Computed values

Compound, Symmetry, Method, Shear modulus [GPa], Young's modulus [GPa], Poisson ratio, Density [g/cm³], Hydrostatic bulk modulus [GPa], Universal anisotropy index
orthorhombic Y3ScSn2C, #71, DFT (r2SCAN), 50.4, 124, 0.23, 5.41, 76.0, 0.55
Sm2Pd2In, P4/mbm, DFT (r2SCAN), 32.2, 86.1, 0.34, 9.12, 87.9, 0.52
trigonal CuInP2Se6, #163, r²SCAN+rVV10, 13.7, 35.9, 0.31, 5.07, 25.5, 2.2
C15 CsBi2, -, r²SCAN+rVV10, 12.0, 32.1, 0.34, 8.05, 32.6, 0.12
La4AgZn, P4/mmm, DFT (r2SCAN), 21.4, 53.7, 0.25, 6.52, 36.2, 0.43
monoclinic Ba2In3Sn2, #12, DFT (r2SCAN), 20.8, 52.4, 0.26, 6.28, 35.6, 0.64
ScZr3Al8, R3m, DFT (r2SCAN), 98.1, 229, 0.17, 4.19, 115, 0.01
monoclinic Rb2Ca3Br8, #12, r²SCAN+rVV10, 4.2, 11.6, 0.38, 3.16, 15.5, 3.9
monoclinic Au3O2(CO3)2, #14, DFT (r2SCAN), 19.3, 51.7, 0.34, 6.95, 46.7, 2.7
HfTa5C4, C2/m, DFT (r2SCAN), 136, 348, 0.28, 14.3, 263, 0.32
MgP2, Pna21, DFT (r2SCAN), 24.8, 65.2, 0.31, 2.07, 58.6, 0.32
tetragonal Sc2Co6B, #139, DFT (r2SCAN), 65.3, 172, 0.32, 7.08, 155, 0.67
cubic AgPF6, #225, DFT (r2SCAN), 5.0, 14.3, 0.42, 3.11, 31.1, 43
Co2Pt3Cu, P4/mmm, DFT (r2SCAN), 94.3, 249, 0.32, 15.9, 226, 0.84
SrMn6O11, Cmc21, r²SCAN+U, 69.3, 183, 0.32, 5.16, 169, 0.28
tetragonal Ni3RuGa4, #123, DFT (r2SCAN), 71.4, 190, 0.33, 9.33, 186, 0.87
tetragonal Ca2Pt4InGa3, #115, DFT (r2SCAN), 29.7, 82.1, 0.38, 10.2, 112, 0.81
Ba2Al7Ge, P-4m2, DFT (r2SCAN), 36.8, 90.2, 0.22, 3.77, 54.4, 0.23
orthorhombic Nb2PdPt3, #25, DFT (r2SCAN), 104, 274, 0.32, 15.4, 249, 0.77
hexagonal Nb4SnB2As, #187, DFT (r2SCAN), 110, 272, 0.24, 7.76, 176, 0.33
InCrZrS3, Cmcm, DFT (r2SCAN), 26.7, 66.3, 0.24, 4.64, 38.5, 1.8
orthorhombic Zn2NF, #33, DFT (r2SCAN), 17.9, 47.0, 0.32, 4.20, 38.6, 1.5
monoclinic ordered Sc0.125Al0.875N, #8, DFT (r2SCAN), 109, 276, 0.27, 3.30, 198, 0.02
Y3GaN2, P63/mmc, DFT (r2SCAN), 74.5, 183, 0.23, 5.59, 113, 0.01